According to DFT (PBEsol), Ta$_2$Ru (space group P4/mmm, tetragonal) has an average DOS within approximately ±0.2 eV of the Fermi level of 0.830 states/eV per atom.
According to r2SCAN-L, copper replacing nickel in HfNi$_2$Si$_2$ (space group I4/mmm, tetragonal) (10% Cu) has an average DOS within approximately ±0.4 eV of the Fermi level of 0.493 states/eV per atom.
At the hybrid DFT (HSE06) level, the (110) surface of Mg4ZnSn3 (space group P4/mmm) (11.3 Å film) (remark: doubtful: it includes the strain energy of another functional's geometry) shows an E$_{surf}$ of 0.6 J m⁻².
According to rev-vdW-DF2, germanium replacing phosphorus (site 3 of 3) in Ga$_4$Al$_3$P$_7$ (space group R3, rhombohedral) (1 in 21) has a theoretical maximum gap around the Fermi energy of 1.412 eV and a theoretical E$_{gap}$ (HOMO-LUMO) of 0.000 eV.
According to MS-PBEl, a neutral magnesium-on-zinc antisite defect in Mg$_2$ZnSb$_2$ (space group P3m1, trigonal) (45-atom cell) has a theoretical E$_{gap}$ (HOMO-LUMO) of 0.000 eV.
According to hybrid DFT (HSE06), Ta substituting for In in chalcopyrite CuInSe2 (space group I-42d) (1 in 8) (remark: doubtful: the moment doesn't fit the electron count, so bands are partly filled on this k-mesh) has a theoretical maximum gap around the Fermi energy of 0.463 eV, a theoretical E$_{gap}$ (HOMO-LUMO) of 0.000 eV, a total spin magnetic moment of the cell of 1.75 Bohr magnetons and a maximum spin magnetic moment on a single atom of 1.062 Bohr magnetons. As measured, undoped CuInSe2 (chalcopyrite, I-42d) has a band gap of 1.02 eV (300 K).
At the DFT (r2SCAN) level, molybdenum replacing tantalum (site 3 of 4) in TaW (space group P-1, triclinic) (1 in 16) shows an average DOS within approximately ±0.4 eV of the Fermi level of 0.645 states/eV per atom.
According to DFT (r2SCAN), a neutral chlorine vacancy in Cs$_2$LuAgCl$_6$ (space group Fm-3m, cubic) (40-atom cell) has an average outward breathing displacement of the defect's nearest neighbours of -0.852 Å and a max. displacement of host atoms of 1.557 Å.